Calculated properties

When a Br atom (in BrGa; bonded to Ga) of reacted GaBr3 (split into BrGa (on Cu) and 2 × Br (on Cu)) on clean Cu(111) (coverage 1.14 per nm²) is calculated with r2SCAN+rVV10 (remark: other products may be lower), the bonded Br–Ga distance is 2.26 angstrom and the vertical offset Δz from the highest non-H atom of the pre-adsorption surface is 4.1 angstrom.